First-principles data

PBE+D3(BJ) run on MoReS2Se2 (space group #8), -2.4% uniaxial strain along [010], other dimensions held (remark: doubtful: the cells may differ in a second way, such as a distortion that only some of them made, so their differences needn't come from the stated change) finished: average nearest-neighbor distance = 2.428 angstrom, shortest center-to-vertex distance in the Mo coordination polyhedron = 2.391 angstrom, maximum first-shell Mo–neighbour separation r_max = 2.565 angstrom
r²SCAN run on Li2AgBi (space group #216), +1.5% uniaxial strain along [001], other dimensions held finished: average nearest-neighbor distance = 2.951 angstrom, shortest center-to-vertex distance in the Ag coordination polyhedron = 2.951 angstrom, maximum first-shell Ag–neighbour separation r_max = 2.951 angstrom
PBE run on tetragonal BaTiO3 (space group P4mm), +1% uniaxial strain along [001], other dimensions held finished: average nearest-neighbor distance = 2.091 angstrom, shortest center-to-vertex distance in the O coordination polyhedron = 1.816 angstrom, maximum first-shell O–neighbour separation r_max = 2.006 angstrom
LDA run on scandium orthotantalate (ScTaO4) (space group #115), at 2.5 GPa (remark: doubtful) finished: average nearest-neighbor distance = 1.992 angstrom, shortest center-to-vertex distance in the Ta coordination polyhedron = 1.959 angstrom, maximum first-shell Ta–neighbour separation r_max = 1.959 angstrom
PBE+D3(BJ) run on LiNbNCl (space group #187), +2.4% biaxial strain in the (0001) plane, other dimensions held finished: average nearest-neighbor distance = 2.259 angstrom, shortest center-to-vertex distance in the Cl coordination polyhedron = 2.576 angstrom, maximum first-shell Cl–neighbour separation r_max = 2.576 angstrom
PBEsol run on In3GaN3As (space group P3m1), +3% shear strain between [0001] and [11-20] finished: average nearest-neighbor distance = 2.187 angstrom, shortest center-to-vertex distance in the In coordination polyhedron = 2.135 angstrom, maximum first-shell In–neighbour separation r_max = 2.204 angstrom
PBEsol run on YAgOSe (space group #160), on the lattice of YAgOTe finished: average nearest-neighbor distance = 2.459 angstrom, ⟨dNN⟩ (Se site, 3-fold coordination) = 2.609 angstrom
PBEsol run on GaAlPSb (space group P3m1), +3% biaxial strain in the (0001) plane, other dimensions held finished: average nearest-neighbor distance = 2.485 angstrom, shortest center-to-vertex distance in the P coordination polyhedron = 2.393 angstrom, maximum first-shell P–neighbour separation r_max = 2.525 angstrom
LDA run on beta′-AgMg, on the lattice of AgCd finished: average nearest-neighbor distance = 2.832 angstrom, ⟨dNN⟩ (Mg site, 8-fold coordination) = 2.832 angstrom
PBE run on Cu2MnBr6, two-dimensional (2D) nanosheet, +3% biaxial strain in its plane finished: average nearest-neighbor distance = 2.380 angstrom, out-of-plane distance between the outermost atoms = 2.962 angstrom, shortest center-to-vertex distance in the Br coordination polyhedron = 2.362 angstrom, maximum first-shell Br–neighbour separation r_max = 2.524 angstrom
PBE run on Sr2TiNbO6 (space group #123), on the lattice of Sr2ZrNbO6 finished: average nearest-neighbor distance = 2.225 angstrom, ⟨dNN⟩ (Ti site, 6-fold coordination) = 2.064 angstrom
PBEsol run on HfPtSi (space group Pnma), +3% uniaxial strain along [001], other dimensions held finished: average nearest-neighbor distance = 2.583 angstrom, shortest center-to-vertex distance in the Si coordination polyhedron = 2.505 angstrom, maximum first-shell Si–neighbour separation r_max = 2.841 angstrom
r²SCAN run on Sr2HfPbO6 (space group #123), on the lattice of Sr2HfTiO6 finished: average nearest-neighbor distance = 2.163 angstrom, ⟨dNN⟩ (Pb site, 6-fold coordination) = 2.021 angstrom
r²SCAN run on Au3Cu3Sn2 (space group P-6m2), +2% biaxial strain in the (0001) plane, other dimensions held finished: average nearest-neighbor distance = 2.745 angstrom, shortest center-to-vertex distance in the Cu coordination polyhedron = 2.725 angstrom, maximum first-shell Cu–neighbour separation r_max = 3.137 angstrom
PBE run on PdNi6AgIn4 (space group #25), +2.25% biaxial strain in the (001) plane, other dimensions held finished: average nearest-neighbor distance = 2.596 angstrom, shortest center-to-vertex distance in the In coordination polyhedron = 2.601 angstrom, maximum first-shell In–neighbour separation r_max = 3.093 angstrom
PBEsol run on Bi2CuSn (space group Pm), on the lattice of In2CuSn finished: average nearest-neighbor distance = 2.890 angstrom, average first-shell bond length around the Bi site = 3.265 angstrom
PBEsol run on CoBr2, sheet finished: average nearest-neighbor distance = 2.529 angstrom, out-of-plane distance between the outermost atoms = 2.861 angstrom, a-axis lattice constant = 3.612 angstrom, ⟨dNN⟩ (Br site, 3-fold coordination) = 2.529 angstrom
PBE run on PdPt2Se3 (space group #36), on the lattice of PdPt2Te3 finished: average nearest-neighbor distance = 2.532 angstrom, ⟨dNN⟩ (Se site, 6-fold coordination) = 2.868 angstrom
PBE run on ReCoP (space group #62), +3.38% shear strain between [010] and [100] finished: average nearest-neighbor distance = 2.223 angstrom, shortest center-to-vertex distance in the P coordination polyhedron = 2.167 angstrom, maximum first-shell P–neighbour separation r_max = 2.710 angstrom
PBE+D3(BJ) run on BiSbTe3 (space group R3m), +1.5% uniaxial strain along [11-20], other dimensions held finished: average nearest-neighbor distance = 3.065 angstrom, shortest center-to-vertex distance in the Sb coordination polyhedron = 3.013 angstrom, maximum first-shell Sb–neighbour separation r_max = 3.177 angstrom
PBE run on V2NiS5, sheet finished: average nearest-neighbor distance = 2.266 angstrom, out-of-plane distance between the outermost atoms = 4.087 angstrom, a-axis lattice constant = 3.194 angstrom, lattice constant b = 14.57 angstrom, ⟨dNN⟩ (V site, 8-fold coordination) = 2.451 angstrom
r²SCAN run on ordered Ba0.5Ca0.5NbO3 (space group #123), +1.8% shear strain between [001] and [110] finished: average nearest-neighbor distance = 2.171 angstrom, shortest center-to-vertex distance in the O coordination polyhedron = 1.971 angstrom, maximum first-shell O–neighbour separation r_max = 2.066 angstrom
PBEsol run on Ba2TiPbO6 (space group #225), -3.6% biaxial strain in the (001) plane, other dimensions held finished: average nearest-neighbor distance = 2.113 angstrom, shortest center-to-vertex distance in the O coordination polyhedron = 1.898 angstrom, maximum first-shell O–neighbour separation r_max = 2.162 angstrom
PBEsol run on GeSi2O6 (space group #5), +3% shear strain between [010] and [100] finished: average nearest-neighbor distance = 1.638 angstrom, shortest center-to-vertex distance in the O coordination polyhedron = 1.621 angstrom, maximum first-shell O–neighbour separation r_max = 1.745 angstrom